Calculated properties

| compound | case | method | remark | I 3d5/2 BE (vs. E_vac of the adsorbate-free surface, one-point calibration to experiment) [eV] |
|---|---|---|---|---|
| Cl-terminated Si(100)-(2×1) (one Cl per dimer atom) | I atom (bonded to Si of the surface) of reacted TiI4 (split into ClI3Ti (with Cl from the slab, with no bond to the surface) and I (on Si)), adsorbate coverage of 0.85 per nm² | PBEsol ΔSCF on r²SCAN+rVV10 geometries | its lab check passed, but had no case like this; other products may be lower | 624.95 |
| dimerized Ge(100) (2×1) fully covered by OH/H pairs, one per dimer, with the OH groups in line along one side of the row | I atom (bonded to Ge of the surface) of reacted SiH2I2 (split into H3IO2Si (with H2O2 from the slab, with no bond to the surface), H (on Ge) and I (on Ge)), adsorbate coverage of 0.78 per nm² | HSE06 ΔSCF on r²SCAN+rVV10 geometries | its lab check passed, but had no case like this; other products may be lower | 624.39 |